Ba2CaCuSb2F14 [C2/c]; HSE06; calculated band gap Eg: 4.18 eV